{"formula": "substitutional C on an O site near the amorphous HfO2/amorphous In2O3 interface", "case": "6.4 Å into the amorphous In2O3 from interface 1", "xc": "r2SCAN meta-GGA", "remark": "one site in one model; shallow levels aren't counted; includes a wider rearrangement of the stack", "Fermi-level-independent charge state in the band gap of amorphous In2O3 [e]": 4}